amorphous form of InGaZnO4, In atom (with a share of the trapped electrons; neighbours O at 2.09, 2.10, 2.23 and 2.37 Å; nearest metal In at 2.81 Å; 1.96 Å from the defect) at an O vacancy (charge 0; the missing O was bonded to 2 In and 1 Zn; nearest metals In at 1.7 Å, In at 2.0 Å, Zn at 2.6 Å, Ga at 3.4 Å and Ga at 3.7 Å)
functional: r2SCAN ΔSCF
remark: not checked against measurements; a learned potential made the glass
E_B(In 3d) − ⟨E_B(In 3d, defect-free film)⟩: -0.34 eV